1. a-TiO$_2$ (4.1 OH/nm²), reaction C4H10O3P* + H2O → BuPO3H2 + OH* at a full inhibitor layer of butylphosphonic acid (bound by BuPO3H2 + OH* → PC4H10O3* + H2O; 3.4 per nm²), 10 Pa gas pressure, 1.46 nm² cell: transition-state theory on rev-vdW-DF2//r2SCAN+rVV10 (remark: r2SCAN+rVV10 missed its lab check on layers' densities and losses; an unconfirmed saddle; one patch of a glass that a learned potential made; the products lie above the transition state; the saddle covers only an earlier part of the step; the saddle covers only part of the step; the top comes before the co-reactant splits; with estimated vibrations) Arrhenius activation energy E$_a$ with the adsorbed state as initial state, T = 250 °C 0.83 eV, log10 of the rate constant from the adsorbed state in s⁻¹ at 250 °C 6.7, log10 of the reaction probability per surface collision at 250 °C -14.9
2. 4H-silicon carbide, Al$_\text{Si}$-H$_\text{i}$ associate, most stable configuration of each charge state: r2SCAN meta-GGA (remark: not checked against measurements) lowest eigenvalue of the elastic dipole tensor in charge state 0 (positive for lattice expansion) 6.1 eV, middle principal value of the elastic dipole tensor P$_{ij}$ at q = 0 (positive = expands the crystal) 9.6 eV, P$_1$ in the 0 charge state (elastic dipole principal values ordered P$_1$ ≥ P$_2$ ≥ P$_3$, positive for dilatation of the crystal) 12.4 eV
3. gaseous Bi(OtBu)3, name: tris(tert-butoxo)bismuth: binary-encounter-Bethe (BEB) theory on Hartree-Fock orbitals with an ωB97M-V threshold (remark: not checked against measurements) k$_{ion}$ (Maxwellian electrons, k$_{BT}$ = 2 eV) 5.7e-16 m³/s, k$_{ion}$ (Maxwellian electrons, k$_{BT}$ = 3 eV) 5.4e-15 m³/s, k$_{ion}$ (Maxwellian electrons, k$_{BT}$ = 5 eV) 4.1e-14 m³/s, k$_{ion}$ (Maxwellian electrons, k$_{BT}$ = 10 eV) 2.4e-13 m³/s
4. lone tantalum adatom on suspended monolayer 1H-WSe$_2$ with one oxygen dopant replacing an Se atom of the upper face, adatom arriving from the upper side, at its relaxed position, 81-atom periodic layer: HSE06+rVV10 on r2SCAN+rVV10 geometries HOMO energy referenced to vacuum at the atom-bearing face -4.35 eV, LUMO energy relative to the vacuum level on the atom's side -3.71 eV
5. aqueous [Ba(C2H3O2)(H2O)7]⁺, distorted dodecahedral, singlet, ligand bound by 1 carboxyl O; ligand, in any protonation state: acetate: B3LYP-D4/C-PCM with no outer waters Ba–O(carboxyl) bond length 2.761 angstrom, length of the shortest Ba–OH₂ bond 2.796 angstrom, longest Ba–water bond distance 2.933 angstrom
6. gaseous hfac⁺, singlet, rearranged, cation of: the neutral radical of the hexafluoroacetylacetonato ligand: ωB97X-D3(BJ) (remark: the ion is at best metastable) min. signed Hirshfeld charge on one O atom -0.12 e, most positive Hirshfeld charge on a single O atom 0.07 e, min. signed Hirshfeld charge on one F atom -0.05 e, most positive Hirshfeld charge on a single F atom -0.02 e
7. PH3 adsorbed on Ru/Si-terminated CsCl-type RuSi(110): rev-vdW-DF2 (remark: this method missed its lab check; some starts fell apart, so it may be short-lived) adsorption energy E$_{ads}$ (negative = bound) -1.46 eV
8. a-InGaZnO (In:Ga:Zn = 2:1:1), O atom (bonded to 3 In; 3.69 Å from the defect) at interstitial H (charge -1; as H on metal; nearest metals Ga at 1.9 Å, In at 2.0 Å, Zn at 2.5 Å, In at 3.0 Å and In at 3.1 Å): r2SCAN meta-GGA (remark: such values missed their lab check; a learned potential made the glass; usually not the lowest form at this charge) C_Q(¹⁷O) 4.68 MHz, EFG asymmetry parameter η 0.75